DFT results

Compound	Space group	Case	Theory	Remark	Equilibrium activation energy for diffusion by the Os vacancy mechanism, relative to its most stable site (Os-rich limit) [eV]	Activation energy for Al-vacancy-mediated diffusion at equilibrium under Os-rich conditions, referenced to the most stable site [eV]	Activation energy for Os-vacancy-mediated diffusion at equilibrium under Al-rich conditions, referenced to the most stable site [eV]	Equilibrium activation energy for diffusion by the Al vacancy mechanism, relative to its most stable site (Al-rich limit) [eV]
OsAl	Pm-3m	Ru in solid solution, rich limits set by the pure elements or spontaneous vacancies, ignoring other compounds	optB86b-vdW on r²SCAN geometries	the same calculation in r2SCAN missed its lab check; this route is in doubt	4.12	7.45	3.38	9.66